Calculated properties

Crystal	System	Method	Remark	Result
gas-phase reaction La(NMe2)3 + NH3 → La(NH2)(NMe2)2 + HNMe2	-	transition-state theory on r2SCAN-D4//PBE0-D3(BJ)	not checked against measurements; the saddle lies below the separated products; the reactants first form a complex; the barrier from the reactants' complex may be much higher; at the collision or kT/h limit	log10 of the rate per molecule in s⁻¹ at a co-reactant partial pressure of 100 Pa and 200 °C 7.0
the gas-phase reaction Ru(iPr-amd)2(CO)2 + NH3 → Ru(NH2)(iPr-amd)(CO)2 + HiPr-amd	iPr-amd: N,N'-diisopropylacetamidinato	transition-state theory on ωB97M-V//PBE0-D3(BJ)	not checked against measurements; the saddle lies below the separated products; the barrier from the reactants' complex may be much higher	log10 of the rate per molecule in s⁻¹ at a co-reactant partial pressure of 100 Pa and 200 °C -4.7; log10 of the rate per molecule in s⁻¹ at a co-reactant partial pressure of 100 Pa and 300 °C -2.0; log10 of the rate per molecule in s⁻¹ at a co-reactant partial pressure of 100 Pa and 400 °C -0.1
gas-phase reaction TaF5 + NH3 → TaF4(NH2) + HF	-	transition-state theory on r2SCAN-D4//PBE0-D3(BJ)	not checked against measurements; the saddle lies below the separated products; the barrier from the reactants' complex may be much higher	log10 of the rate per molecule in s⁻¹ at a co-reactant partial pressure of 100 Pa and 200 °C -2.4; log10 of the rate per molecule in s⁻¹ at a co-reactant partial pressure of 100 Pa and 300 °C -1.4; log10 of the rate per molecule in s⁻¹ at a co-reactant partial pressure of 100 Pa and 400 °C -0.7
gas-phase reaction Ir(hfac)(CO)2 + H2 → IrH(CO)2 + Hhfac	hfac: hexafluoroacetylacetonato	transition-state theory on ωB97M-V	not checked against measurements; the saddle lies below the separated products; oxidative addition wasn't searched	log10 of the rate per molecule in s⁻¹ at a co-reactant partial pressure of 100 Pa and 200 °C -9.1; log10 of the rate per molecule in s⁻¹ at a co-reactant partial pressure of 100 Pa and 300 °C -5.5; log10 of the rate per molecule in s⁻¹ at a co-reactant partial pressure of 100 Pa and 400 °C -3.7
gas-phase reaction Co(EtCp)2 + H2 → Co(EtCp)H + EtCpH	-	transition-state theory on ωB97M(2)//PBE0-D3(BJ)	not checked against measurements; the saddle lies below the separated products; the functionals disagree widely; far from the other functionals; a ground state's spin is unsure; the products need a change of spin; oxidative addition wasn't searched	log10 of the rate per molecule in s⁻¹ at a co-reactant partial pressure of 100 Pa and 200 °C -20.8; log10 of the rate per molecule in s⁻¹ at a co-reactant partial pressure of 100 Pa and 300 °C -15.1; log10 of the rate per molecule in s⁻¹ at a co-reactant partial pressure of 100 Pa and 400 °C -11.2
gas-phase reaction NbI5 + NH3 → NbI4(NH2) + HI	-	transition-state theory on ωB97M(2)//ωB97M-V	not checked against measurements; the barrier from the reactants' complex may be much higher	log10 of the rate per molecule in s⁻¹ at a co-reactant partial pressure of 100 Pa and 200 °C -3.0; log10 of the rate per molecule in s⁻¹ at a co-reactant partial pressure of 100 Pa and 300 °C -2.1; log10 of the rate per molecule in s⁻¹ at a co-reactant partial pressure of 100 Pa and 400 °C -1.4
gas-phase reaction NbMe5 + NH3 → NbMe4(NH2) + CH4	-	transition-state theory on ωB97M-V//PBE0-D3(BJ)	not checked against measurements; the barrier from the reactants' complex may be much higher	log10 of the rate per molecule in s⁻¹ at a co-reactant partial pressure of 100 Pa and 200 °C -3.5; log10 of the rate per molecule in s⁻¹ at a co-reactant partial pressure of 100 Pa and 300 °C -2.5; log10 of the rate per molecule in s⁻¹ at a co-reactant partial pressure of 100 Pa and 400 °C -1.8
the gas-phase reaction ReO3Me + H2O → ReO3(OH) + CH4	-	transition-state theory on PBE0-D3(BJ)	not checked against measurements; the barrier from the reactants' complex may be much higher	log10 of the rate per molecule in s⁻¹ at a co-reactant partial pressure of 100 Pa and 200 °C -13.1; log10 of the rate per molecule in s⁻¹ at a co-reactant partial pressure of 100 Pa and 300 °C -10.4; log10 of the rate per molecule in s⁻¹ at a co-reactant partial pressure of 100 Pa and 400 °C -8.4
the gas-phase reaction MoO2Br2 + NH3 → MoO2Br(NH2) + HBr	-	transition-state theory on ωB97M(2)//PBE0-D3(BJ)	not checked against measurements; the barrier from the reactants' complex may be much higher	log10 of the rate per molecule in s⁻¹ at a co-reactant partial pressure of 100 Pa and 200 °C -6.4; log10 of the rate per molecule in s⁻¹ at a co-reactant partial pressure of 100 Pa and 300 °C -4.8; log10 of the rate per molecule in s⁻¹ at a co-reactant partial pressure of 100 Pa and 400 °C -3.7
gas-phase reaction Ta(OEt)5 + NH3 → Ta(NH2)(OEt)4 + EtOH	-	transition-state theory on PBE0-D3(BJ)	not checked against measurements; the saddle lies below the separated products; the barrier from the reactants' complex may be much higher	log10 of the rate per molecule in s⁻¹ at a co-reactant partial pressure of 100 Pa and 200 °C 0.5; log10 of the rate per molecule in s⁻¹ at a co-reactant partial pressure of 100 Pa and 300 °C 0.8; log10 of the rate per molecule in s⁻¹ at a co-reactant partial pressure of 100 Pa and 400 °C 1.0
the gas-phase reaction SnMe(NMe2)3 + H2O → Sn(NMe2)3(OH) + CH4	-	transition-state theory on r2SCAN-D4//PBE0-D3(BJ)	not checked against measurements; the barrier from the reactants' complex may be much higher	log10 of the rate per molecule in s⁻¹ at a co-reactant partial pressure of 100 Pa and 200 °C -10.1; log10 of the rate per molecule in s⁻¹ at a co-reactant partial pressure of 100 Pa and 300 °C -7.9; log10 of the rate per molecule in s⁻¹ at a co-reactant partial pressure of 100 Pa and 400 °C -6.4
gas-phase reaction SnF4 + NH3 → SnF3(NH2) + HF	-	transition-state theory on ωB97M(2)//PBE0-D3(BJ)	not checked against measurements; the saddle lies below the separated products; the reactants first form a complex; the barrier from the reactants' complex may be much higher	log10 of the rate per molecule in s⁻¹ at a co-reactant partial pressure of 100 Pa and 200 °C 2.9; log10 of the rate per molecule in s⁻¹ at a co-reactant partial pressure of 100 Pa and 300 °C 2.9; log10 of the rate per molecule in s⁻¹ at a co-reactant partial pressure of 100 Pa and 400 °C 2.9
gas-phase reaction Al(hfac)3 + H2O → Al(OH)(hfac)2 + Hhfac	hfac: hexafluoroacetylacetonato	transition-state theory on ωB97M(2)//PBE0-D3(BJ)	not checked against measurements; the saddle lies below the separated products; the barrier from the reactants' complex may be much higher	log10 of the rate per molecule in s⁻¹ at a co-reactant partial pressure of 100 Pa and 200 °C -7.2; log10 of the rate per molecule in s⁻¹ at a co-reactant partial pressure of 100 Pa and 300 °C -5.4; log10 of the rate per molecule in s⁻¹ at a co-reactant partial pressure of 100 Pa and 400 °C -4.2
the gas-phase reaction V(NEtMe)4 + HF → VF(NEtMe)3 + HNEtMe	-	transition-state theory on r2SCAN-D4//PBE0-D3(BJ)	not checked against measurements; the reactants first form a complex; the barrier from the reactants' complex may be much higher	log10 of the rate per molecule in s⁻¹ at a co-reactant partial pressure of 100 Pa and 200 °C 6.3; log10 of the rate per molecule in s⁻¹ at a co-reactant partial pressure of 100 Pa and 300 °C 5.5; log10 of the rate per molecule in s⁻¹ at a co-reactant partial pressure of 100 Pa and 400 °C 5.0
gas-phase reaction Ti(NEt2)4 + H2S → Ti(NEt2)3(SH) + HNEt2	-	transition-state theory on ωB97M-V//PBE0-D3(BJ)	not checked against measurements; the barrier from the reactants' complex may be much higher	log10 of the rate per molecule in s⁻¹ at a co-reactant partial pressure of 100 Pa and 200 °C 0.4; log10 of the rate per molecule in s⁻¹ at a co-reactant partial pressure of 100 Pa and 300 °C 0.7; log10 of the rate per molecule in s⁻¹ at a co-reactant partial pressure of 100 Pa and 400 °C 0.9
gas-phase reaction MoI3 + SiH4 → MoHI2 + SiH3I	-	transition-state theory on ωB97M-V//PBE0-D3(BJ)	not checked against measurements; the saddle lies below the separated products; oxidative addition wasn't searched	log10 of the rate per molecule in s⁻¹ at a co-reactant partial pressure of 100 Pa and 200 °C -2.5; log10 of the rate per molecule in s⁻¹ at a co-reactant partial pressure of 100 Pa and 300 °C -1.6; log10 of the rate per molecule in s⁻¹ at a co-reactant partial pressure of 100 Pa and 400 °C -0.9
gas-phase reaction Zr(NEtMe)4 + HF → ZrF(NEtMe)3 + HNEtMe	-	transition-state theory on r2SCAN-D4//PBE0-D3(BJ)	not checked against measurements; the reactants first form a complex; the barrier from the reactants' complex may be much higher	log10 of the rate per molecule in s⁻¹ at a co-reactant partial pressure of 100 Pa and 400 °C 6.3
gas-phase reaction Ga(NEt2)3 + H2S → Ga(NEt2)2(SH) + HNEt2	-	transition-state theory on PBE0-D3(BJ)	not checked against measurements; the reactants first form a complex; the barrier from the reactants' complex may be much higher	log10 of the rate per molecule in s⁻¹ at a co-reactant partial pressure of 100 Pa and 200 °C 3.0; log10 of the rate per molecule in s⁻¹ at a co-reactant partial pressure of 100 Pa and 300 °C 2.7; log10 of the rate per molecule in s⁻¹ at a co-reactant partial pressure of 100 Pa and 400 °C 2.6
gas-phase reaction SiHCl3 + NH3 → SiHCl2(NH2) + HCl	-	transition-state theory on ωB97M(2)//PBE0-D3(BJ)	not checked against measurements; the barrier from the reactants' complex may be much higher	log10 of the rate per molecule in s⁻¹ at a co-reactant partial pressure of 100 Pa and 200 °C -3.8; log10 of the rate per molecule in s⁻¹ at a co-reactant partial pressure of 100 Pa and 300 °C -2.7; log10 of the rate per molecule in s⁻¹ at a co-reactant partial pressure of 100 Pa and 400 °C -1.9
gas-phase reaction TiH4 + H2S → TiH3(SH) + H2	-	transition-state theory on r2SCAN-D4//ωB97M-V	not checked against measurements; the reactants first form a complex; a lower saddle may have been missed; the barrier from the reactants' complex may be much higher; at the collision or kT/h limit	log10 of the rate per molecule in s⁻¹ at a co-reactant partial pressure of 100 Pa and 200 °C 6.9; log10 of the rate per molecule in s⁻¹ at a co-reactant partial pressure of 100 Pa and 300 °C 6.9; log10 of the rate per molecule in s⁻¹ at a co-reactant partial pressure of 100 Pa and 400 °C 6.8
gas-phase reaction SiMe(NMe2)3 + H2O → SiMe(NMe2)2(OH) + HNMe2	-	transition-state theory on ωB97M-V//PBE0-D3(BJ)	not checked against measurements; the barrier from the reactants' complex may be much higher	log10 of the rate per molecule in s⁻¹ at a co-reactant partial pressure of 100 Pa and 200 °C -8.7; log10 of the rate per molecule in s⁻¹ at a co-reactant partial pressure of 100 Pa and 300 °C -6.9; log10 of the rate per molecule in s⁻¹ at a co-reactant partial pressure of 100 Pa and 400 °C -5.5
gas-phase reaction Hf(NEt2)4 + H2S → Hf(NEt2)3(SH) + HNEt2	-	transition-state theory on r2SCAN-D4//PBE0-D3(BJ)	not checked against measurements; the barrier from the reactants' complex may be much higher	log10 of the rate per molecule in s⁻¹ at a co-reactant partial pressure of 100 Pa and 200 °C 2.0; log10 of the rate per molecule in s⁻¹ at a co-reactant partial pressure of 100 Pa and 300 °C 1.9; log10 of the rate per molecule in s⁻¹ at a co-reactant partial pressure of 100 Pa and 400 °C 1.8
gas-phase reaction Rh(acac)3 + NH3 → Rh(NH2)(acac)2 + Hacac	acac: acetylacetonato	transition-state theory on ωB97M-V//PBE0-D3(BJ)	not checked against measurements; the saddle lies below the separated products; a lower saddle may have been missed; the barrier from the reactants' complex may be much higher	log10 of the rate per molecule in s⁻¹ at a co-reactant partial pressure of 100 Pa and 200 °C -8.6; log10 of the rate per molecule in s⁻¹ at a co-reactant partial pressure of 100 Pa and 300 °C -6.5; log10 of the rate per molecule in s⁻¹ at a co-reactant partial pressure of 100 Pa and 400 °C -5.0
gas-phase reaction Ti(NMe2)4 + H2S → Ti(NMe2)3(SH) + HNMe2	-	transition-state theory on ωB97M(2)//PBE0-D3(BJ)	not checked against measurements; the barrier from the reactants' complex may be much higher	log10 of the rate per molecule in s⁻¹ at a co-reactant partial pressure of 100 Pa and 200 °C 1.8; log10 of the rate per molecule in s⁻¹ at a co-reactant partial pressure of 100 Pa and 300 °C 2.0; log10 of the rate per molecule in s⁻¹ at a co-reactant partial pressure of 100 Pa and 400 °C 2.1
the gas-phase reaction AlMe2Cl + HF → AlMe2F + HCl	-	transition-state theory on PBE0-D3(BJ)	not checked against measurements; the saddle lies below the separated products; the reactants first form a complex; the barrier from the reactants' complex may be much higher	log10 of the rate per molecule in s⁻¹ at a co-reactant partial pressure of 100 Pa and 200 °C 6.9; log10 of the rate per molecule in s⁻¹ at a co-reactant partial pressure of 100 Pa and 300 °C 6.1; log10 of the rate per molecule in s⁻¹ at a co-reactant partial pressure of 100 Pa and 400 °C 5.6
the gas-phase reaction Al(OtBu)3 + NH3 → Al(NH2)(OtBu)2 + tBuOH	-	transition-state theory on PBE0-D3(BJ)	not checked against measurements; the saddle lies below the separated products; the reactants first form a complex; the barrier from the reactants' complex may be much higher	log10 of the rate per molecule in s⁻¹ at a co-reactant partial pressure of 100 Pa and 200 °C 4.2; log10 of the rate per molecule in s⁻¹ at a co-reactant partial pressure of 100 Pa and 300 °C 5.2; log10 of the rate per molecule in s⁻¹ at a co-reactant partial pressure of 100 Pa and 400 °C 5.6
the gas-phase reaction InMe3 + NH3 → InMe2(NH2) + CH4	-	transition-state theory on PBE0-D3(BJ)	not checked against measurements; the barrier from the reactants' complex may be much higher	log10 of the rate per molecule in s⁻¹ at a co-reactant partial pressure of 100 Pa and 200 °C -4.3; log10 of the rate per molecule in s⁻¹ at a co-reactant partial pressure of 100 Pa and 300 °C -3.1; log10 of the rate per molecule in s⁻¹ at a co-reactant partial pressure of 100 Pa and 400 °C -2.2
gas-phase reaction Ge(OtBu)4 + NH3 → Ge(NH2)(OtBu)3 + tBuOH	-	transition-state theory on ωB97M(2)//PBE0-D3(BJ)	not checked against measurements; the barrier from the reactants' complex may be much higher	log10 of the rate per molecule in s⁻¹ at a co-reactant partial pressure of 100 Pa and 200 °C -10.8; log10 of the rate per molecule in s⁻¹ at a co-reactant partial pressure of 100 Pa and 300 °C -8.4; log10 of the rate per molecule in s⁻¹ at a co-reactant partial pressure of 100 Pa and 400 °C -6.8
the gas-phase reaction SiH(NMe2)3 + H2O → SiH(NMe2)2(OH) + HNMe2	-	transition-state theory on ωB97M(2)//PBE0-D3(BJ)	not checked against measurements; the barrier from the reactants' complex may be much higher	log10 of the rate per molecule in s⁻¹ at a co-reactant partial pressure of 100 Pa and 200 °C -6.0; log10 of the rate per molecule in s⁻¹ at a co-reactant partial pressure of 100 Pa and 300 °C -4.6; log10 of the rate per molecule in s⁻¹ at a co-reactant partial pressure of 100 Pa and 400 °C -3.7
gas-phase reaction MoF4 + H2 → MoHF3 + HF	-	transition-state theory on ωB97M-V//PBE0-D3(BJ)	not checked against measurements; oxidative addition wasn't searched	log10 of the rate per molecule in s⁻¹ at a co-reactant partial pressure of 100 Pa and 200 °C -9.5; log10 of the rate per molecule in s⁻¹ at a co-reactant partial pressure of 100 Pa and 300 °C -7.0; log10 of the rate per molecule in s⁻¹ at a co-reactant partial pressure of 100 Pa and 400 °C -5.3
gas-phase reaction Mo(NtBu)2(NMe2)2 + H2 → Mo(NtBu)2H(NMe2) + HNMe2	-	transition-state theory on r2SCAN-D4//PBE0-D3(BJ)	not checked against measurements	log10 of the rate per molecule in s⁻¹ at a co-reactant partial pressure of 100 Pa and 200 °C -9.1; log10 of the rate per molecule in s⁻¹ at a co-reactant partial pressure of 100 Pa and 300 °C -6.9; log10 of the rate per molecule in s⁻¹ at a co-reactant partial pressure of 100 Pa and 400 °C -5.4
the gas-phase reaction PH2(tBu) + H2O → PH2(OH) + isobutane	-	transition-state theory on ωB97M(2)//PBE0-D3(BJ)	not checked against measurements; the barrier from the reactants' complex may be much higher	log10 of the rate per molecule in s⁻¹ at a co-reactant partial pressure of 100 Pa and 200 °C -31.2; log10 of the rate per molecule in s⁻¹ at a co-reactant partial pressure of 100 Pa and 300 °C -25.3; log10 of the rate per molecule in s⁻¹ at a co-reactant partial pressure of 100 Pa and 400 °C -21.2